Q: What does r2SCAN give for rhombohedral LaNiCuAl in R3m, no. 160?
A: The mean Bader basin volume (La) is 23.9 Å³, the mean Bader basin volume (Ni) is 21.0 Å³, the mean Bader basin volume (Cu) is 19.8 Å³ and the mean Bader basin volume (Al) is 12.1 Å³.

Task: estimate the r2SCAN result for K3Fe2H9 in P63/mmc.
Answer: mean Bader basin volume (K) 21.5 Å³, mean Bader basin volume (Fe) 11.3 Å³ and mean Bader basin volume (H) 10.9 Å³

Task: estimate the r2SCAN result for monoclinic Pt3Cu8 in C2/m, no. 12.
Answer: mean Bader basin volume (Pt) 17.6 Å³ and mean Bader basin volume (Cu) 10.8 Å³

Q: What does r²SCAN+U give for triclinic Li2CrSnF6 in P1, no. 1?
A: The mean Bader basin volume (Li) is 3.1 Å³, the mean Bader basin volume (Cr) is 13.2 Å³, the mean Bader basin volume (Sn) is 21.9 Å³ and the mean Bader basin volume (F) is 14.9 Å³.

Task: estimate the r2SCAN result for hexagonal sodium arsenide (Na3As) in P6_3/mmc, no. 194.
Answer: mean Bader basin volume (Na) 11.6 Å³ and mean Bader basin volume (As) 63.9 Å³

Task: estimate the r2SCAN result for triclinic ZnGe12Si16P3 in P1, no. 1.
Answer: mean Bader basin volume (Zn) 16.0 Å³, mean Bader basin volume (Ge) 22.4 Å³, mean Bader basin volume (Si) 19.3 Å³ and mean Bader basin volume (P) 24.7 Å³

Task: estimate the r2SCAN result for tetragonal HfRh4Zn2Ge in P4/mmm, no. 123.
Answer: mean Bader basin volume (Hf) 12.0 Å³, mean Bader basin volume (Rh) 16.8 Å³, mean Bader basin volume (Zn) 11.0 Å³ and mean Bader basin volume (Ge) 12.6 Å³

Task: estimate the r2SCAN result for monoclinic La2Ir2Ge in C2/c, no. 15.
Answer: mean Bader basin volume (La) 21.3 Å³, mean Bader basin volume (Ir) 23.8 Å³ and mean Bader basin volume (Ge) 20.3 Å³